With r2SCAN+rVV10, we obtain for Sr$_{4}$GeTe$_{5}$ [I4, tetragonal] a vibrational free energy (50 K) of 16 meV/atom, a vibrational free energy (100 K) of 8 meV/atom, a vibrational free energy (200 K) of -23 meV/atom, a vibrational free energy (298 K) of -66 meV/atom, a vibrational free energy (600 K) of -242 meV/atom and a vibrational free energy (1000 K) of -536 meV/atom.
With r²SCAN, we obtain for the titanium sulfide Ti$_{5}$S$_{4}$ [I4/m, tetragonal] a resistivity rise at 300 K of 0.39 % per K, a resistivity at 77 K of 13 μΩ cm, a resistivity of 8nm wire along best of three axes at 300 K of 150 μΩ cm, a current weighted mean free path at 300 K of 1.8 nm, a Drude lifetime at 300 K of 6.8 fs and an electronic thermal conductivity by Wiedemann Franz at 300 K of 5.7 W/(m K).
Calculations on GeSi$_{2}$S$_{6}$ [C2/c, monoclinic] with r²SCAN yield a rms displacement along one axis at 298 K (Ge) of 0.102 Å, a rms displacement along one axis at 298 K (Si) of 0.097 Å and a rms displacement along one axis at 298 K (S) of 0.123 Å.
With r2SCAN+SOC, we obtain for conduction electrons in mercury cadmium sulfide HgCd$_{3}$S$_{4}$ [Pmn2$_{1}$, orthorhombic] a Seebeck coefficient at 900 K (doping 1e+18 per cm³) of -388 μV/K, a Seebeck coefficient at 900 K (doping 1e+19 per cm³) of -202 μV/K and a Seebeck coefficient at 900 K (doping 1e+20 per cm³) of -73 μV/K.
Calculations on holes in TlHPO3 [P21/c] with r2SCAN+SOC yield a highest power factor over relaxation time (300 K) of 9.1 ×10¹⁰ W/(m K² s), a highest power factor over relaxation time (600 K) of 20 ×10¹⁰ W/(m K² s) and a highest power factor over relaxation time (900 K) of 25 ×10¹⁰ W/(m K² s).
With r2SCAN+rVV10, we obtain for diindium trisulfide (In$_{2}$S$_{3}$) [Cmc2$_{1}$, orthorhombic] a mean phonon frequency (In) of 119 cm-1 and a mean phonon frequency (S) of 243 cm-1.
Calculations on KI [Pm-3m] with r2SCAN+rVV10 and r2SCAN yield an electron Frohlich coupling of 2.93, an electron polaron binding of 50 meV, an electron polaron mass of 0.54 m_e, a hole Frohlich coupling of 5.56 and a mean longitudinal polar phonon of 16 meV.
With r²SCAN, we obtain for LaRu3B2 [P6/mmm] a plasma energy (a) of 4.2 eV and a plasma energy (c) of 5.2 eV.
Calculations on KSnSO$_{4}$F [P$\bar{1}$, triclinic] with r²SCAN yield a highest polar longitudinal frequency of 1219 cm-1.
With r²SCAN, we obtain for YRhF6 [R-3] (for T = 600 K) a lattice thermal conductivity of 1.5 W/(m K), an isotopically pure lattice thermal conductivity of 1.5 W/(m K), a lattice thermal conductivity in 100 nm grains of 1.4 W/(m K), a lattice thermal diffusivity of 0.57 mm²/s, an isochoric heat capacity of 2.69 MJ/(m³ K) and a heat capacity weighted anharmonic linewidth percent of frequency of 8.0.
Calculations on CsSmSiS4 [P212121] (at 600 K) with r2SCAN+rVV10 yield a cubic forces at classical thermal displacements percent of harmonic of 25, a four phonon percent of heat carrying phonons scattering of 17 and a tunnelling percent of conductivity of 25.
Calculations on holes in CdZnTe2 [P3m1] with r2SCAN+SOC yield a highest power factor over relaxation time (300 K) of 4.3 ×10¹⁰ W/(m K² s), a highest power factor over relaxation time (600 K) of 14 ×10¹⁰ W/(m K² s) and a highest power factor over relaxation time (900 K) of 24 ×10¹⁰ W/(m K² s).